formula, space group, method, remark, ΔE_mix vs. C2/c BaSr2NiO4 and C2/c BaSr2NiS4 [meV per atom]
BaSr2NiS2O2, P1, r2SCAN, doubtful: the cell and its end members may not have kept one structure, 54.84